DFT results

HSE06 on r2SCAN geometries predicts that an O atom (bonded to 4 In; to 3 In without the defect; 3.57 Å from the defect) at an O vacancy (charge 0; the missing O was bonded to 3 In and 1 Ga; nearest metals In at 1.9 Å, In at 2.2 Å, In at 2.5 Å, Ga at 3.1 Å and Ga at 3.5 Å) in amorphous In-Ga-O with In:Ga = 3:1 (remark: such values missed their lab check; a learned potential made the glass; it may ionize in a larger cell; includes a lasting rearrangement of the glass; the sign means little, as η is near 1) has a ¹⁷O quadrupolar coupling constant C_Q of 2.22 MHz.